Calculated properties

Formula & Space group & System & Functional & Remark & Result \\
\hline
Li2BaSiSSe3 & Cm & Br substituting for Se (site 1 of 2), 1 in 12 & HSE06 & - & computed largest E_g near the Fermi energy 1.595 eV; computed energy separation between the highest filled and lowest empty states 1.180 eV; total magnetic moment per cell 1 μ_B; maximum local spin moment 0.263 μ_B \\
RaBi2O6 & C2/m & - & HSE06 & - & computed band gap E_g 2.58 eV \\
In3N6Sc2Y & Pmm2 & - & optB86b-vdW & - & computed largest E_g near the Fermi energy 1.286 eV; computed energy separation between the highest filled and lowest empty states 1.286 eV \\
Co2PrSi2 (100) & I4/mmm & 3.9 Å film & PBEsol & - & mean nearest-neighbor separation 2.189 Å; vertical distance between the film's topmost and bottommost nuclei 2.681 Å; shortest nearest-neighbor distance 2.171 Å \\
rock salt PY & Fm-3m & Te on the P site, 1 in 16 & HSE06 & - & electronic DOS in a window of about ±0.4 eV centered on the Fermi energy 0.097 states/eV per atom \\
Al2Co3Ga & P4/mmm & - & PBEsol & - & wavenumber of the lowest-lying optical phonon at the Brillouin zone centre (negative if imaginary) 152.6 1/cm \\
AlGa2In3N6 & R3 & Si on the Ga site (site 1 of 2), 1 in 4 & SCAN+rVV10 & doubtful: it includes the strain energy of another functional's geometry & substitution energy E_sub -0.17 eV \\
GaIn3Sb4 & Pm-3m & - & SevenNet-0 (machine-learned potential) & - & K_0 48 GPa \\
ZrSnSe4 & - & sheet & r2SCAN & - & work function 6.19 eV \\
Br6K5Rb & Cm & - & PBEsol & - & conduction-band effective mass 0.37 m_0 \\
HfPd2Si2 & I4/mmm & - & PBEsol & doubtful: the cell is unstable against strain in DFT & C11 157.5 GPa; C12 209.1 GPa; C13 159.1 GPa; C33 286.1 GPa; C44 60.38 GPa \\
Mo4Nb (010) & Fmmm & 9.0 Å film & LDA & - & electronic DOS in a window of about ±0.2 eV centered on the Fermi energy 0.876 states/eV per atom \\
Al3Cu2Sc & P6/mmm & Hf on the Sc site, 25% Hf & r²SCAN+SOC & doubtful: the k-mesh, or the interpolation on it, may be too coarse & electronic DOS in a window of about ±0.4 eV centered on the Fermi energy 0.289 states/eV per atom \\
GeNb2Si5Ti & C2 & - & PET-OMat-S (machine-learned potential) & - & Hill shear modulus 112.5 GPa; polycrystalline Young's modulus (Hill) 272.7 GPa; frequency of the highest optical mode at Γ in the computed cell 376.4 1/cm; mixing energy relative to TiNb2Ge6 and TiNb2Si6 in the C222 structure 8.158 meV atom⁻¹; Poisson's ratio (Hill) 0.212; isotropic aggregate V_P 7.458 km s⁻¹ \\
Tl2Pd3Se4 & Fmmm & In substituting for Tl, 1 in 8 & HSE06 & doubtful: it includes the strain energy of another functional's geometry & substitution energy E_sub 0.40 eV \\
MnNb2S6 & C2/m & sheet, 1 layer & rVV10 & not the ground state & work function 5.93 eV \\
Ba4In2O & I41/amd & - & HSE06 & - & electronic DOS in a window of about ±0.4 eV centered on the Fermi energy 0.174 states/eV per atom \\
BiKO3 & Pn-3 & neutral missing K atom (3-fold site), 60-atom cell, from the pure elements & optB88-vdW & - & E_f 4.92 eV \\
MgSc14Hf & P4/mmm & neutral Sc interstitial, 32-atom cell, from the pure elements & r2SCAN & - & E_f 1.96 eV \\
Cu3GaTi2 & P2/m & - & PBEsol & doubtful: it relaxed to a cell whose proportions differ from the given one's by over 8% & magnetization M 0.27 μ_B/atom \\
Mn2TaTi3 & P4/mmm & - & PBEsol & - & mean atomic volume 14.2 Å³/atom \\
Al3Hf3NiPt2 & P-62m & - & MACE-MPA-0 (machine-learned potential) & - & C44 96.21 GPa; Poisson's ratio (Hill) 0.347; isotropic aggregate V_P 4.529 km s⁻¹; transverse elastic wave velocity in the polycrystal 2.192 km s⁻¹; Debye characteristic temperature from elastic data 285.1 K \\
PtCu3 & P63/mmc & (0001) surface, 10.6 Å film & TM & doubtful & electronic DOS in a window of about ±0.2 eV centered on the Fermi energy 0.425 states/eV per atom \\
AlPt2 & Pnma & Cd on the Al site, 1 in 8 & HSE06 & - & substitution energy E_sub 2.47 eV \\
AlPdPt6 & P4/mmm & neutral Pt-on-Al antisite defect, 32-atom cell, from the pure elements & HSE06 & doubtful: it includes the strain energy of another functional's geometry & E_f 3.21 eV \\
Ti3MoN4 & C2/m & - & PET-OMat-S (machine-learned potential) & - & mean atomic volume 9.7 Å³/atom \\
HfMg3Pd4 & I4/mmm & neutral C interstitial defect, 32-atom cell, from the pure elements & r2SCAN & - & E_f 1.93 eV \\
InScZr (100) & I4mm & 8.2 Å film & r2SCAN & - & mean nearest-neighbor separation 3.052 Å; vertical distance between the film's topmost and bottommost nuclei 6.773 Å; shortest nearest-neighbor distance 3.013 Å \\
BrCaCl2Cs2I & Cmcm & - & r2SCAN & - & mean atomic volume 39.6 Å³/atom \\
Hf3PbZn2 & P4/mmm & - & r2SCAN & - & computed band gap E_g 0.00 eV \\
Au2CaMg (11-20) & R-3m & 7.0 Å film & r2SCAN & - & surface energy per unit area 0.85 J/m^2 \\
Pb4Se5Sn (100) & C2/m & 12.4 Å film & r²SCAN+SOC & doubtful: it includes the strain energy of another functional's geometry & surface energy per unit area 0.32 J/m^2 \\